Calculated properties

We ran optB86b-vdW on r2SCAN geometries on In diffusion via vacancies in Ti2CN (space group No. 141) (ordered compound, not a random alloy, X_Ti–V_Ti pair (X = migrating atom)) (remark: not checked against measurements) and found that its solute–vacancy binding energy (positive = attractive) is 0.14 eV.

We ran PBEsol on r2SCAN geometries on Ga migration by the vacancy mechanism in TiSi2 (space group Cmcm) (on Si's site, paired with a vacancy of Si, axes a < c < b) (remark: not checked against measurements) and found that its solute–vacancy binding energy (positive = attractive) is -0.07 eV.

We ran RPBE on r2SCAN geometries on Sb diffusion via vacancies in OsAl (space group No. 221) (substitutional on the Os site, paired with V_Os) (remark: not checked against measurements) and found that its solute–vacancy binding energy (positive = attractive) is 0.30 eV.

When Ca diffusion via vacancies in ZrB2 (space group No. 191) (substitutional on the Zr site, paired with V_Zr) is calculated with optB86b-vdW on r2SCAN geometries (remark: not checked against measurements; may not be converged with the cell's size), the solute–vacancy binding energy (positive = attractive) is -0.32 eV.

We ran RPBE on r2SCAN geometries on Sb migration by the vacancy mechanism in Mo2C (space group Pbcn) (on Mo's site, paired with a vacancy of Mo, axes a < c < b) (remark: not checked against measurements; the host rearranges differently round the pair and the lone vacancy) and found that its solute–vacancy binding energy (positive = attractive) is 2.05 eV.

When Mn diffusion via vacancies in MoP (space group No. 187) (substitutional on the Mo site, paired with V_Mo) is calculated with optB86b-vdW on r2SCAN geometries (remark: not checked against measurements), the solute–vacancy binding energy (positive = attractive) is 0.02 eV.

When W diffusion via vacancies in ScAl (space group No. 221) (W substituting for Sc together with an Sc vacancy as the initial state, whose lowest-energy solute-vacancy complex places W on an Al site) is calculated with r²SCAN (remark: not checked against measurements; the host rearranges differently round the pair and the lone vacancy), the solute–vacancy binding energy (positive = attractive) is 0.83 eV.

When Mg diffusion via vacancies in TaB2 (space group No. 191) (substitutional on the Ta site, paired with V_Ta) is calculated with RPBE on r2SCAN geometries (remark: not checked against measurements; a structure wasn't relaxed in its final electronic state), the solute–vacancy binding energy (positive = attractive) is 0.01 eV.

When K migration by the vacancy mechanism in RuTi (space group Pm-3m) (on Ti's site, paired with a vacancy of Ti) is calculated with PBEsol on r2SCAN geometries (remark: not checked against measurements; may not be converged with the cell's size), the solute–vacancy binding energy (positive = attractive) is 0.01 eV.

We ran RPBE on r2SCAN geometries on Ag migration by the vacancy mechanism in ZrC (space group Fm-3m) (on C's site, paired with a vacancy of C) (remark: not checked against measurements) and found that its solute–vacancy binding energy (positive = attractive) is 0.14 eV.

When Bi diffusion via vacancies in TaC (space group No. 225) (substitutional on the C site, paired with V_C) is calculated with PBEsol on r2SCAN geometries (remark: not checked against measurements; may not be converged with the cell's size), the solute–vacancy binding energy (positive = attractive) is 0.47 eV.

We ran r²SCAN on Co diffusion via vacancies in RhAl (space group No. 221) (substitutional on the Rh site, paired with V_Rh) (remark: not checked against measurements) and found that its solute–vacancy binding energy (positive = attractive) is -0.02 eV.

When Si diffusion via vacancies in Ru2Al3 (space group No. 139) (substitutional on the Al site, paired with V_Al) is calculated with optB86b-vdW on r2SCAN geometries (remark: not checked against measurements), the solute–vacancy binding energy (positive = attractive) is 0.14 eV.

When Re diffusion via vacancies in NbC (space group No. 225) (substitutional on the Nb site, paired with V_Nb) is calculated with PBEsol on r2SCAN geometries (remark: not checked against measurements; the ideal crystal is unstable in this method), the solute–vacancy binding energy (positive = attractive) is 0.30 eV.

We ran r²SCAN on In diffusion via vacancies in NbSi2 (space group No. 180) (substitutional on the Si site, paired with V_Si) (remark: not checked against measurements) and found that its solute–vacancy binding energy (positive = attractive) is 0.27 eV.